DFT results

According to HSE06 on r²SCAN+rVV10 geometries, a free-standing Hf0.5Zr0.5O2 slab (parent phase: antipolar orthorhombic Pbca, orientation: (100), cation layers: 6) (indexed on a 10.0 × 5.2 × 5.1 Å cell, Hf and Zr in alternate planes, 1×2 cell, bare) (remark: not checked against measurements; the k-mesh can miss a band edge) has an ionization energy averaged over both surfaces of 8.12 eV, an E_vac − E_CBM averaged over both faces of 2.88 eV and a calculated band gap (counting any surface states) of 5.25 eV.
At the one-shot HSE06 on r²SCAN+rVV10 orbitals and geometries level, a free-standing (101) film of 8 cation layers cut from polar orthorhombic (Pca21) ZrO2 (polar axis c, at -1.5% biaxial strain, with 1 × (OH⁻ added on the positive face and H⁺ added on the negative face) per 36 Å² cell) (remark: this method missed its lab check; sensitive to the arrangement of H; the k-mesh can miss a band edge) shows an ionization energy from the bulk VBM at the positive polar surface of 7.01 eV and an ionisation potential from the bulk valence band maximum at the negatively polarised face of 7.04 eV.
At the r²SCAN+rVV10 level, a free-standing (210) film of 7 cation layers cut from antipolar orthorhombic (Pbca) HfO2 (indexed on a 10.0 × 5.2 × 5.0 Å cell, bare) (remark: the same calculation in HSE06 missed its lab check; the k-mesh can miss a band edge) shows an ionisation potential from the bulk valence band maximum at the higher-vacuum-level face of 6.50 eV and an ionisation energy from the bulk band edge (face with the lower vacuum level) of 6.39 eV.